First-principles data

crystal & symmetry & system & method & remark & C 1s core-level shift relative to the perfect crystal [eV] \\
\hline
C & #227 & nearest-neighbor Al$_{C}$–N$_{C}$ pair, charge -2, atom: C with 3 C at 1.51 to 1.52 Å and 1 Al at 1.87 Å, 1.9 Å from the defect & PBEsol ΔSCF on r2SCAN geometries & such values missed their lab check; one k-point can split like atoms by about 0.3 eV & -3.74 \\